r2SCAN predicts that Hf6Pd8Al3Sn3 (P-4m2) has a bulk modulus B of 144 GPa.